Computed values

## Zn3SSeTe(100) surface (space group Imm2), 8.1 Å slab
DFT (r2SCAN) results
CBM depth below vacuum: 3.53 eV

## HgAlSCl (space group P3m1), (11-20) surface, 3.6 Å film
HISS+SOC results
CBM depth below vacuum: 2.50 eV